Simulation summary

PBEsol predicts that Rh3 adsorbed on NH2-terminated α-cristobalite SiO2(101) with 4.9 groups per nm² (lowest form found, unreacted with the surface) (remark: the same calculation in r2SCAN+rVV10 missed its lab check; may include a change of the surface itself; an atom lies within the surface; rests on an intact structure that is metastable against reacting with the surface; the surface is metastable, as it has a lower form) has an adatom detachment energy (one atom, final state an isolated adatom) of -0.09 eV.